DFT results

Calculations on a bromine-for-oxygen substitution in β-Ga2O3 (threefold (two octahedral Ga neighbors) O site, charge +1, no free-carrier scattering, 1e20 defects/cm³, 300 K, relaxation-time approximation) with HSE06 (partly with r2SCAN force constants) + T-matrix and Boltzmann transport (remark: the same calculation in r2SCAN missed its lab check on dopants that give free carriers; the defect's scattering is probably a little low) yield a frequency at which the cumulative κL reaches 50% of its total of 2.1 THz and a phonon mean free path at 50% cumulative thermal conductivity of 73 nm.
With r2SCAN + T-matrix and Boltzmann transport, we obtain for Ba on In's site in ZnInGaO4 (R3m) (ordered model, charge -1, no free-carrier scattering, 1e20 defects/cm³, 300 K, relaxation-time approximation) (remark: this method missed its lab check on dopants that give free carriers; the defect's scattering is probably a little low; the real, disordered material conducts heat much less well) a frequency at which the cumulative κL reaches 50% of its total of 1.7 THz and a phonon mean free path at 50% cumulative thermal conductivity of 170 nm.
Calculations on a manganese-for-carbon substitution in 4H-SiC (4H polytype, quasi-cubic (k) C site, charge +1, 2 unpaired electrons, Mn relaxed off the site, like an interstitial beside a vacancy, no free-carrier scattering, 1e20 defects/cm³, 300 K, relaxation-time approximation) with HSE06 (partly with r2SCAN force constants) + T-matrix and Boltzmann transport (remark: the same calculation in r2SCAN missed its lab check on dopants that give free carriers; the defect's scattering is probably a little low; leaves out scattering by the defect's spin or reorientation; from a small supercell, whose images affect the defect strongly) yield a frequency at which the cumulative κL reaches 50% of its total of 2.4 THz and a phonon mean free path at 50% cumulative thermal conductivity of 2300 nm.
With HSE06 (partly with r2SCAN force constants) + T-matrix and Boltzmann transport, we obtain for an iridium-for-indium substitution in bixbyite In2O3 (Ia-3, no. 206) (S6-symmetric In site, charge +1, 1 unpaired electron, no free-carrier scattering, 1e20 defects/cm³, 300 K, relaxation-time approximation) (remark: the same calculation in r2SCAN missed its lab check on dopants that give free carriers; the defect's scattering is probably a little low; leaves out scattering by the defect's spin or reorientation) a frequency at which the cumulative κL reaches 50% of its total of 1.5 THz and a phonon mean free path at 50% cumulative thermal conductivity of 120 nm.